Simulation summary

SCAN+rVV10 predicts that V2Fe5Pt [C222] (remark: doubtful) has a magnetic moment of 1.14 μ_B/atom. DFT-PBEsol gives copper(II) sulfate [P-42c] a magnetic moment of 0.17 μ_B/atom. PBEsol+U predicts that Sr2NiMoO6 [Fm-3m] has a magnetic moment of 0.20 μ_B/atom. Measurements on Ni0.75Pt0.25 (alloy) find a saturation moment per atom of 0.44 μB. DFT-HSE06 predicts that Ni3Pt [P63/mmc] has a magnetic moment of 0.82 μ_B/atom. DFT-r2SCAN predicts that Pt2Ni5 (001) [I4/mmm] (12.0-Å-thick slab) has a magnetic moment of 0.64 μ_B/atom. DFT-HSE06 predicts that the (100) surface of WRhNi6 [I4/mmm] (9.1 Å film) has a magnetic moment of 0.53 μ_B/atom. HSEsol predicts that a nanosheet of Hf2Ti2VSe10 [C2/m] (2-layer) has a magnetic moment of 0.11 μ_B/atom. HISS gives Rb3TiCl6 [R-3] a magnetic moment of 0.10 μ_B/atom. HISS gives Al2V2O7 (001) [C2/c] (9.7-Å-thick slab) a magnetic moment of 0.18 μ_B/atom. DFT-r2SCAN predicts that UCu2P2 (11-20) [P-3m1] (7.7-Å-thick slab) has a magnetic moment of 0.25 μ_B/atom. HSE12 predicts that potassium chromium disulfide (10-10) [P-3m1] (9.3-Å-thick slab) has a magnetic moment of 0.75 μ_B/atom. DFT-PBEsol predicts that a (111)-oriented film of Pd2Ni6N (thickness: approx. 8 Å, indexing: ordered cell, substitution: Co for outermost Ni) has a magnetic moment of 0.72 μ_B/atom.